DFT results

formula; system; theory; remark; result
ionization of [Ag(OH)(H2O)] in water to its conjugate base [Ag(OH)2]⁻ and H⁺; -; DLPNO-CCSD(T)/CBS//B3LYP-D4 plus ωB97M-V/SMD solvation with no outer waters and a literature proton hydration energy; "the same calculation in ωB97M-V/SMD missed its lab check; the method's mean absolute error on like measurements is 4.4 log units"; pK_a at 25 °C 13.4
ionization of [AsCl(OH)2] in water to its conjugate base [AsOCl(OH)]⁻ and H⁺; -; ωB97M-V/SMD//B3LYP-D4 with 12 explicit outer waters; "this method missed its lab check; the method's mean absolute error on like measurements is 1.6 log units"; "pK_a at 25 °C 7.0; standard Gibbs free energy change for the reaction at 25 °C 40.2 kJ/mol"
the aqueous equilibrium [TaCl(OH)4(H2O)] ⇌ [TaOCl(OH)3(H2O)]⁻ + H⁺; -; ωB97M-V/SMD//B3LYP-D4 with 12 explicit outer waters; "this method missed its lab check; the method's mean absolute error on like measurements is 1.6 log units"; "pK_a at 25 °C 3.5; standard Gibbs free energy change for the reaction at 25 °C 20.0 kJ/mol"
the aqueous equilibrium C6H19N4⁺ ⇌ C6H18N4 + H⁺; ligand, in any protonation state: triethylenetetramine; LC-ωPBE-D3(BJ)/SMD//B3LYP-D4 with no outer waters and a literature proton hydration energy; "the same calculation in ωB97M-V/SMD missed its lab check; the method's mean absolute error on like measurements is 3.8 log units"; pK_a at 25 °C 13.0
formation of [ReO4]⁻ from aqueous [ReO3(OH)(H2O)] with release of H2O and H⁺; -; ωB97M-V/SMD//B3LYP-D4 with no outer waters and a literature proton hydration energy; "this method missed its lab check; the method's mean absolute error on like measurements is 4.1 log units"; "pK_a at 25 °C -11.2; standard Gibbs free energy change for the reaction at 25 °C -63.7 kJ/mol"
the aqueous equilibrium [Sb(C6H4O2)(OH)(H2O)] ⇌ [Sb(C6H4O2)(OH)2]⁻ + H⁺; ligand, in any protonation state: catecholate; ωB97M-V/SMD//B3LYP-D4 with no outer waters and a literature proton hydration energy; "this method missed its lab check; the method's mean absolute error on like measurements is 4.1 log units"; "pK_a at 25 °C 6.7; standard Gibbs free energy change for the reaction at 25 °C 38.4 kJ/mol"
reaction [ZrCl(OH)(H2O)6]²⁺ ⇌ [ZrCl(OH)2(H2O)3]⁺ + 2 H2O + H⁺ in aqueous solution; -; r2SCAN-D4/SMD//B3LYP-D4 with no outer waters and a literature proton hydration energy; "the same calculation in ωB97M-V/SMD missed its lab check; the method's mean absolute error on like measurements is 4.0 log units"; pK_a at 25 °C -5.1
the aqueous equilibrium C3H11N2⁺ ⇌ C3H10N2 + H⁺; ligand, in any protonation state: 1,3-diaminopropane; PBE0-D3(BJ)/SMD//B3LYP-D4 with 12 explicit outer waters; the method's mean absolute error on like measurements is 1.6 log units; pK_a at 25 °C 8.9
reaction of [YF3(H2O)4] with H2O in water to give [YF3(OH)(H2O)4]⁻ and H⁺; -; PBE0-D3(BJ)/SMD//B3LYP-D4 with 12 explicit outer waters; "the same calculation in ωB97M-V/SMD missed its lab check; the method's mean absolute error on like measurements is 2.2 log units"; pK_a at 25 °C 11.5
aqueous-phase H⁺ dissociation step from C8H5O4⁻ to C8H4O4²⁻; ligand, in any protonation state: phthalate; r2SCAN-D4/SMD//B3LYP-D4 with 12 explicit outer waters; the method's mean absolute error on like measurements is 2.0 log units; pK_a at 25 °C 2.4
dissociation C7H5NO4 ⇌ C7H4NO4⁻ + H⁺ in water; ligand, in any protonation state: dipicolinate; ωB97M-V/SMD//B3LYP-D4 with 12 explicit outer waters plus a DLPNO-CCSD(T) correction found without them; the method's mean absolute error on like measurements is 1.0 log units; pK_a at 25 °C 1.3
ionization of [Mg(NH2OH)(H2O)5]²⁺ in water to H⁺ and the conjugate base [Mg(NH2OH)(OH)(H2O)4]⁺; ligand, in any protonation state: hydroxylamine; ωB97M-V/C-PCM//B3LYP-D4 with no outer waters and a literature proton hydration energy; the same calculation in ωB97M-V/SMD missed its lab check; pK_a at 25 °C 5.2
ionization of [VO(OH)3] in water to its conjugate base [VO2(OH)2]⁻ and H⁺; -; PBE0-D3(BJ)/SMD//B3LYP-D4 with no outer waters and a literature proton hydration energy; "the same calculation in ωB97M-V/SMD missed its lab check; the method's mean absolute error on like measurements is 4.1 log units"; pK_a at 25 °C 4.0
ionization of [Pd(NH3)(H2O)3]²⁺ in water to H⁺ and the conjugate base [Pd(NH3)(OH)(H2O)2]⁺; -; ωB97M-V/SMD//B3LYP-D4 with no outer waters and a literature proton hydration energy; "this method missed its lab check; the method's mean absolute error on like measurements is 4.1 log units"; "pK_a at 25 °C -0.3; standard Gibbs free energy change for the reaction at 25 °C -1.6 kJ/mol"
the aqueous equilibrium [VOCl2(H2O)3]⁺ ⇌ [VOCl2(OH)(H2O)2] + H⁺; -; ωB97M-V/SMD//B3LYP-D4 with 12 explicit outer waters plus a DLPNO-CCSD(T) correction found without them; "the same calculation in ωB97M-V/SMD missed its lab check; the method's mean absolute error on like measurements is 1.9 log units; a species may have a lower form"; pK_a at 25 °C -3.4
acid dissociation [GeF4(OH)(H2O)]⁻ ⇌ [GeF4(OH)2]²⁻ + H⁺ in aqueous solution; -; PBE0-D3(BJ)/SMD//B3LYP-D4 with 12 explicit outer waters; "the same calculation in ωB97M-V/SMD missed its lab check; the method's mean absolute error on like measurements is 2.2 log units"; pK_a at 25 °C 4.8